DFT results

Task: estimate the SevenNet-l3i5 (machine-learned potential) result for Sr₂MnFeO₆ (space group #123) (+1.5% shear deformation between [110] and [001]).
Answer: strain-induced change in total energy 0.642 meV/atom and shear stress τ 1.153 GPa

Task: estimate the PET-OMAD-S (machine-learned potential) result for NbO₂ (space group #12) ((001)-plane biaxial strain: +2.25%, cell clamped out of plane).
Answer: strain-induced change in total energy 25.28 meV/atom and ⟨σ∥⟩ (tension positive) 9.436 GPa

Task: estimate the PBEsol result for GeSe2 (space group I-42d) (+1.5% uniaxial strain along [001]).
Answer: strain-induced change in total energy 0.207 meV/atom and axial stress under uniaxial loading (tensile positive) 0.149 GPa

Task: estimate the SevenNet-l3i5+D3(BJ) (machine-learned potential) result for TiSn2S3Se3 (space group P3m1) (-2.4% uniaxial strain along [1-100]).
Answer: strain-induced change in total energy 3.756 meV/atom and axial stress under uniaxial loading (tensile positive) -2.211 GPa

Q: What does MEAM (force field) give for Fe₂Mn (space group #139) (under uniaxial strain of -4.5% in the [110] direction, other dimensions fixed)?
A: The strain-induced change in total energy is 14.41 meV/atom and the axial stress under uniaxial loading (tensile positive) is -8.754 GPa.

Q: What does PBEsol give for ZrCd₂ (space group #139) (-1.5% biaxial strain parallel to (001)) (remark: doubtful)?
A: The strain-induced change in total energy is 3.313 meV/atom.

Q: What does MACE-MPA-0 (machine-learned potential) give for TiW₂NbO₈ (space group #47) (under uniaxial strain of +2% in the [010] direction) (remark: doubtful: it relaxed to a cell whose proportions differ from the given one's by over 8%)?
A: The strain-induced change in total energy is 3.771 meV/atom and the axial stress under uniaxial loading (tensile positive) is 5.062 GPa.

Q: What does MACE-MPA-0 (machine-learned potential) give for In₂GaAlO₆ (space group #187) (under uniaxial strain of +3% in the [0001] direction)?
A: The strain-induced change in total energy is 6.569 meV/atom and the axial stress under uniaxial loading (tensile positive) is 6.033 GPa.